Formula, System, Theory, Remark, Result
interstitial N at the coincidence interface of Si-terminated CoSi2(111) with β-Si3N4(0001), "Γ = 1/0.49 atoms/nm², 4:1 interface supercell, twisted by 0°, Si3N4 lattice strained -1.2% and -1.2%", r2SCAN, "not checked against measurements; an idealized interface, with no sites tried inside the Si3N4; may not be fully relaxed; the fracture surfaces are metastable", interstitial-solute segregation energy to the CoSi2 fracture surface from bulk CoSi2 (negative for favorable segregation) -1.11 eV
interstitial H at the coincidence interface of Si-terminated CoSi2(111) with N-terminated wurtzite AlN(000-1), "Γ = 1/1.10 atoms/nm², 9:13 interface supercell, twisted by 13.9°, AlN lattice strained 0.7% and 0.7%", r2SCAN, "not checked against measurements; an idealized interface, with no sites tried inside the AlN; the conductor would break within itself first; includes a transfer of charge that parted faces wouldn't have", "free-surface segregation energy from an interstitial site in bulk CoSi2 (negative if bound), solute on the AlN fracture surface -3.38 eV"